With r²SCAN, we obtain for tetragonal SnHgRb2S4 [I-42m] a volume of 28.0 Å³ per atom.
Calculations on tetragonal CdMgSi2As4 [I-4] with r2SCAN+rVV10 yield a volume of 23.4 Å³ per atom.
With r2SCAN+rVV10, from the optical spectrum, we obtain for rhombohedral Hf2TlN3 [R-3m] a plasma energy of the free electrons of 3.14 eV.
Experimentally, CdO (Fm-3m) has a formation enthalpy of -61.5 kcal/mol (monteponite, 298 K). Calculations on CdO [Fm-3m] with HSE yield an energy of formation of -1.03 eV per atom.
With Boltzmann equation in PET-MAD (on a structure that the potential relaxed and DFT didn't), we obtain for monoclinic TiNa2N2 [C2/c] (temperature: 300) a mean lattice thermal conductivity at 300 K by the Boltzmann equation in a learned potential of 6.40 W/(m K), a lattice thermal conductivity in its best direction at 300 K by the Boltzmann equation in a learned potential of 11.90 W/(m K), a lattice thermal conductivity in its worst direction at 300 K by the Boltzmann equation in a learned potential of 3.60 W/(m K), a ratio of the best direction's lattice thermal conductivity to the worst's at 300 K by the Boltzmann equation in a learned potential of 3.28, a mean lattice thermal conductivity with one isotope of each element at 300 K by the Boltzmann equation in a learned potential of 6.60 W/(m K) and a mean width of the phonons, as a share of their frequency, at 300 K by the Boltzmann equation in a learned potential of 2.6 %.
With r2SCAN+rVV10, we obtain for monoclinic Cr2NiSe2S2 [C2/m] a density of 5.23 g/cm³, an energy above competing phases of 1 meV/atom and a cohesive energy of 4.22 eV/atom.
With r²SCAN, we obtain for orthorhombic Pd3La2Ge5 [Ibam] an energy of formation of -0.82 eV per atom.
With r2SCAN+rVV10, we obtain for tetragonal TaAu3Te4 [I-42m] a theoretical band gap of 0.00 eV.
Calculations on orthorhombic BIBO with r²SCAN yield an energy of formation of -2.31 eV per atom.
Calculations on kyawthuite (BiSbO4) [C2/c] with the Bethe-Salpeter equation (on r2SCAN's bands) yield a binding energy of the lowest singlet exciton by the Bethe-Salpeter equation of 0.428 eV and a height of the lowest singlet exciton above the lowest triplet of 111.7 meV.
Calculations on cubic HfSeS [F-43m] with r2SCAN+rVV10 yield a volume of 24.1 Å³ per atom.
Calculations on monoclinic Cr2SeS2 [C2/c] with r²SCAN yield a volume of 18.0 Å³ per atom.
With r²SCAN, we obtain for cubic ZrGe (zirconium monogermanide) [Fm-3m] a volume of 20.5 Å³ per atom.
With r2SCAN, of the electrons alone, at long wavelengths, we obtain for tetragonal RhVO4 (rhodium orthovanadate) [I4_1md] a refractive index of 3.950 and a birefringence of 0.243.
With r2SCAN+rVV10, we obtain for rhombohedral TlCsI3 [R-3] an energy of formation of -0.99 eV per atom.
Calculations on rhombohedral Sn3Sr [R-3m] with r²SCAN yield a spin polarisation of the current, negative for the minority spin of 0.0 %, a lowest plasma frequency of any direction of 3.26 eV, a highest plasma frequency of any direction of 3.53 eV, a resistivity times mean free path of 27.5 10⁻¹⁶ Ω m², a resistivity times mean free path, along the best axis of 25.3 10⁻¹⁶ Ω m² and a resistivity times mean free path, along the worst axis of 28.8 10⁻¹⁶ Ω m².